Calculated properties

We ran PBEsol+D3(BJ) on the (11-20) facet of rhombohedral ordered InP0.5Sb0.5 in R3m (6.6 Å slab) and found that its theoretical band gap is 0.29 eV. When the (110) facet of fct PtFe (9.5 Å slab) is calculated with DFT-PBEsol, the total magnetic moment per atom is 1.67 μB/atom. We ran DFT-PBEsol on Ni substituting for Pd in Pd in Fm-3m (1 in 27) (remark: doubtful) and found that its electronic density of states near the Fermi level (within about 0.4 eV) is 1.615 states/eV per atom. We ran PBEsol0 on SnC in P63mc (under +0.8% of biaxial strain in the (0001) plane) and found that its theoretical widest gap in the density of states around EF is 2.326 eV and its theoretical highest occupied to lowest unoccupied eigenvalue gap is 2.326 eV. We ran DFT-PBEsol on the (100) facet of monoclinic YAl4N5 in C2/m (13.0 Å slab) and found that its ionisation energy is 5.27 eV. When a neutral H interstitial in rock-salt ScC in Fm-3m (54-atom cell) is calculated with DFT (r2SCAN), the electronic density of states near the Fermi level (within about 0.4 eV) is 0.661 states/eV per atom. We ran r²SCAN+D3(BJ) on the (100) surface of AlGaN2 in P-4m2 (4.7 Å film) and found that its surface energy γ is 2.59 J/m². When the (010) surface of HfTiVN3 in Imm2 (6.5 Å film) is calculated with optB88-vdW, the work function φ is 2.97 eV. We ran PBE+D4 on the neutral In vacancy (V_In) (site 2 of 2) in epsilon-InSe (32-atom simulation cell) (remark: doubtful: the moment doesn't fit the electron count, so bands are partly filled on this k-mesh) and found that its total spin magnetic moment of the cell is 0.556 μB and its maximum atom-resolved spin moment is 0.040 μB. When a neutral S antisite on the Ge site (S_Ge) (next to 1 S and 2 Se) in a sheet of ordered GeS0.5Se0.5 (32-atom supercell, referenced to the pure elements) is calculated with DFT-PBEsol (remark: doubtful), the energy of formation is 1.50 eV. We ran DFT (r2SCAN) on Pt4Ni2CuAgAl8 in Imm2 and found that its cell volume per atom is 13.8 Å³/atom. We ran DFT-PBE on the (001) facet of cubic Ti2C in Fd-3m (6.5 Å slab) and found that its electronic density of states near the Fermi level (within about 0.2 eV) is 0.786 states/eV per atom.